When cubic CsPbBr3 (space group Pm-3m) (ε = -4.5% along [001], all other strain components zero) is calculated with r2SCAN, the electron effective mass m* is 0.21 m_0.

We ran rVV10 on C14H4S12 (space group P-1) ((010) plane strained biaxially by +2.4%) (remark: doubtful) and found that its electron effective mass m* is 2.63 m_0.

We ran optPBE-vdW on InAlPSb (space group P2221) (remark: doubtful: the gap is so narrow that the bands may be inverted) and found that its electron effective mass m* is 0.05 m_0.

When LaAlSiO (space group P63mc) is calculated with HSE06, the electron effective mass m* is 0.28 m_0.

When MgCd3TeSe3 (space group R3m) is calculated with HSE06, the electron effective mass m* is 0.14 m_0.

We ran rVV10 on Si2H7NS (space group Cc) ((001) plane strained biaxially by -0.75%) (remark: doubtful: the cells may differ in a second way, such as a distortion that only some of them made, so their differences needn't come from the stated change) and found that its electron effective mass m* is 0.61 m_0.

When Ca2AsI (space group P3m1) (shear strain of +3.38% between the [0001] and [1-100] directions) is calculated with LDA (remark: doubtful), the electron effective mass m* is 0.69 m_0.

When SrIn2SnO6 (space group R-3) is calculated with HLE17, the electron effective mass m* is 0.41 m_0.